Calculated properties

Crystal; Symmetry; Theory; Result
YScSe3; R3c, No. 161; r2SCAN+rVV10; "mh (∥ ab) 0.83 m_e; hole effective mass along [001] 0.36 m_e"
BaGd2O4; Pnma, No. 62; r²SCAN; "b-axis hole effective mass 4.5 m_e; hole effective mass along [001] 4.6 m_e; a-axis hole effective mass 12 m_e"
C8H16N2O6S; C2/c, No. 15; r2SCAN+rVV10; "hole effective mass along [001] 5.3 m_e; b-axis hole effective mass 10 m_e; mh* (⊥ bc plane) 14 m_e"
FrAu2As; Cmcm, No. 63; r2SCAN+rVV10; "a-axis hole effective mass 0.39 m_e; hole effective mass along [001] 0.47 m_e; b-axis hole effective mass 12 m_e"